First-principles data

Q: What does BEEF-vdW give for Pd3Sn (Pm-3m)?
A: The enthalpy of formation is -0.49 eV atom⁻¹.

Task: estimate the a fit to the RPA's screening (on r²SCAN's bands) result for Ca(N3)2 (P-1).
Answer: screening wavenumber 1.24 Å⁻¹